First-principles data

## Mn3N in P6322, #182
r2SCAN results
energy by which the lowest altermagnetic ordering is favored over its best non-AM competitor: -52.3 meV per magnetic atom

## Ho2V2O7 in Fd-3m, #227
r2SCAN results
energy by which the lowest altermagnetic ordering is favored over its best non-AM competitor: -16.7 meV per magnetic atom

## manganese orthotitanate in P4322, #95
r2SCAN+U results
energy by which the lowest altermagnetic ordering is favored over its best non-AM competitor: -7.0 meV per magnetic atom

## Ni4(PO4)3 in I-42d, #122
r2SCAN+U results
energy by which the lowest altermagnetic ordering is favored over its best non-AM competitor: -12.5 meV per magnetic atom